First-principles data

Calculations on Ir4Ge5 (P21/m) with DFT (r2SCAN) yield a rigidity modulus of 78.6 GPa, an elastic modulus of 206 GPa, a Poisson's coefficient ν of 0.31, a calculated density of 13.1 g/cm^3, a B of 182 GPa and a universal anisotropy index A^U of 0.13. With hybrid DFT (HSE06), we obtain for InAlS2 (C2/c) a theoretical band gap Eg of 0.9 eV. Calculations on BaAlBi2 (Cmcm) with r²SCAN+rVV10 yield an EFG Vzz (Ba) of 4.93 ×10²¹ V/m², a η of the EFG at Ba of 0.58, a size of the Ba NMR quadrupolar coupling CQ of 28.1 MHz, a highest-frequency Ba NQR line of 14.8 MHz, an EFG Vzz (Al) of -0.99 ×10²¹ V/m² and a η of the EFG at Al of 0.01. With DFT (r2SCAN), we obtain for Sr7Al4Ge9 (Fmm2) a number of 3p electrons per aluminum atom in filled states of 2.3, a DOS-weighted average of E − EF over occupied Al 3p states of -3.79 eV, a number of 4s electrons per germanium atom in filled states of 1.5, a DOS-weighted average of E − EF over occupied Ge 4s states of -8.56 eV, a number of 4p electrons per germanium atom in filled states of 3.4 and a DOS-weighted average of E − EF over occupied Ge 4p states of -2.65 eV. Calculations on PrRhIn5 (P4/mmm) with DFT (r2SCAN) yield a ΔEf of -0.6 eV/atom. Calculations on PdBiSb (P213) with DFT (r2SCAN) yield an EFG Vzz (Pd) of -0.98 ×10²¹ V/m², a η of the EFG at Pd of 0.00, a size of the Pd NMR quadrupolar coupling CQ of 15.6 MHz, a highest-frequency Pd NQR line of 4.67 MHz, an EFG Vzz (Bi) of 12.6 ×10²¹ V/m² and a η of the EFG at Bi of 0.00. With DFT (r2SCAN), we obtain for Ba3In7Sn4 (C2/m) a mean Bader effective charge QB of Ba of 1.23 e, a mean Bader effective charge QB of In of -0.14 e and a mean Bader effective charge QB of Sn of -0.67 e. With DFT (r2SCAN), we obtain for La3Ni2Ga4 (C2/m) an ε″ (interband, 3 eV) of 11 and an ε″ (interband, 5 eV) of 6.9. Calculations on Tl2ReF6 (P-3m1) with DFT (r2SCAN) yield a mean atoms-in-molecules (AIM) basin volume for Tl of 26.9 Å3, a mean atoms-in-molecules (AIM) basin volume for Re of 11.5 Å3 and a mean atoms-in-molecules (AIM) basin volume for F of 14.0 Å3. With DFT (r2SCAN), we obtain for LiSrAl3N4 (P-1) a single-crystal elastic constant C11 of 255 GPa, a single-crystal elastic constant C12 of 83.6 GPa, a single-crystal elastic constant C13 of 75.1 GPa, a single-crystal elastic constant C22 of 257 GPa, a single-crystal elastic constant C23 of 72.3 GPa and a single-crystal elastic constant C33 of 282 GPa. With r²SCAN+rVV10, we obtain for Ba4AsPBr2 (P2/m) an electron effective mass mn* (density of states) of 1.1 mₑ, an effective DOS Nc (T = 300 K) of 2.9e+19 cm⁻³, an energy separation between the two lowest conduction bands of 0.00 eV, an effective hole mass of 3.2 mₑ, a hole density-of-states effective mass of 5.2 mₑ and an effective density of states for holes at T = 300 K of 2.9e+20 cm⁻³. Calculations on Zr2Zn2In (P4/mbm) with DFT (r2SCAN) yield an unscreened Drude plasma energy of 2.69 eV, a lowest unscreened intraband plasma energy over electric-field directions of 2.36 eV, an energy of the lowest-lying plasmon of 6.21 eV, a solar absorptivity of the opaque material of 45 %, a daylight transmittance of a 10 nm film of 23 % and a hyperbolic window width of 0.00 eV.